Calculations on Pt substituting for Ni in CaNiZnP2 [I-4m2] (1 in 5) with PBEsol yield a density of states within about 0.4 eV of the Fermi level of 0.388 states/eV per atom.
Calculations on $\mathrm{V_{Cd}}^{0}$ (3-fold site) in rhombohedral RbCd$_{4}$As$_{3}$ [R-3m] (32-site supercell) with PBE yield a density of states within about 0.4 eV of the Fermi level of 0.234 states/eV per atom.
With LDA, we obtain for Ta3W3N4 [P4mm] a density of states within about 0.4 eV of the Fermi level of 0.301 states/eV per atom.
With PBE, we obtain for rhombohedral SiGe$_{7}$ [R3] a density of states within about 0.4 eV of the Fermi level of 0.202 states/eV per atom and an energy of mixing from Si and Ge in the Ia-3 structure of 10.93 meV/atom.
Calculations on $\mathrm{V_{Ti}}^{0}$ in rhombohedral TiZrCN [R3m] (28-site supercell) with AM05 yield a density of states within about 0.4 eV of the Fermi level of 0.219 states/eV per atom.
With PBE, we obtain for trigonal TaNbN [P31m] a density of states within about 0.4 eV of the Fermi level of 0.401 states/eV per atom.
With PBEsol, we obtain for $\mathrm{Ar_{i}}^{0}$ in cubic Ge [Ia-3] (32-site supercell) a density of states within about 0.4 eV of the Fermi level of 0.273 states/eV per atom.
Calculations on trigonal CoPtNi [P3m1] with PBEsol yield a density of states within about 0.4 eV of the Fermi level of 1.190 states/eV per atom, a spin polarisation near the Fermi level of -63.82 % and a largest spin moment on one atom of 1.820 μB.
Calculations on ZrTiN2 [R-3m] with PBE yield a density of states within about 0.4 eV of the Fermi level of 0.395 states/eV per atom.
Calculations on $\mathrm{Ag_{Ni}}$ in cubic CoNi$_{3}$Si$_{8}$ [Pm-3m] (site fraction 1/6) with PBEsol yield a density of states within about 0.4 eV of the Fermi level of 0.261 states/eV per atom.
With LDA, we obtain for monoclinic CoNiSi$_{4}$ [C2/m] a density of states within about 0.4 eV of the Fermi level of 0.203 states/eV per atom.
Calculations on $\mathrm{As_{Te}}$ (site 1 of 2) in hexagonal Cu$_{4}$SeTe$_{3}$ [P-6m2] (site fraction 1/12) with PBEsol yield a density of states within about 0.4 eV of the Fermi level of 0.473 states/eV per atom.
Calculations on Nb substituting for Ta in TaVWN3 [P-6] (25% Nb) with PBEsol yield a density of states within about 0.4 eV of the Fermi level of 0.555 states/eV per atom.
Calculations on orthorhombic Ni$_{3}$RhCu$_{2}$Al$_{2}$ [Fmm2] with r²SCAN yield a density of states within about 0.4 eV of the Fermi level of 0.653 states/eV per atom.
With optB86b-vdW, we obtain for $\mathrm{Pb_{Al}}$ (next to 6 Al, 1 Cu and 4 Pt) in trigonal PtCuAl$_{3}$ [P-3m1] (site fraction 1/18) a density of states within about 0.4 eV of the Fermi level of 0.234 states/eV per atom.
With PBE, we obtain for Ti4Mo3WC4N4 [P3m1] a density of states within about 0.4 eV of the Fermi level of 0.340 states/eV per atom, a spin polarisation near the Fermi level of -1.10 %, a largest spin moment on one atom of 0.551 μB and an energy of mixing from TiWCN and TiMoCN in the P3m1 structure of -0.733 meV/atom.